| Formula | System | Functional | Remark | Result |
|---|---|---|---|---|
| Mo thermal ALD on Mo(110) (precursor: Mo(C6H5C2H5)2, reactant: (CH3)3CNH2) | doses: 10 Pa for 2 s then 100 Pa for 10 s, with 5 s purges, PhEt: ethylbenzene | a mean-field microkinetic model on r2SCAN+rVV10//rev-vdW-DF2 (worse than guessing on published processes) | this model missed its lab check; the model has no sink for the precursor's carbon, so any that stays limits growth; no growth of Mo, with solid C favoured; that may be false, as this functional puts deposition too far uphill | net Mo atom uptake per ALD cycle at 200 °C 0.00 atoms/nm²; net Mo atom uptake per ALD cycle at 300 °C 0.00 atoms/nm²; net Mo atom uptake per ALD cycle at 400 °C 0.00 atoms/nm² |
| thermally activated (plasma-free) ALD of MoSi2 on tetragonal MoSi2(112) with Si termination, half-cycles in the order MoF5, SiH3N(CH3)2 | doses: 10 Pa for 2 s then 100 Pa for 10 s, with 5 s purges | a mean-field microkinetic model on rev-vdW-DF2 (worse than guessing on published processes) | this model missed its lab check; growth from the precursor alone may be false; saturation is unsure, as dense layers rebuild the surface; by-products leave only because the model's crowding weakens their binding; unlimited, CVD-like growth from an endless supply of gas, off the film's composition | net Mo atom uptake per ALD cycle at 200 °C 2000 atoms/nm²; net Si atom uptake per ALD cycle at 200 °C 66 atoms/nm² |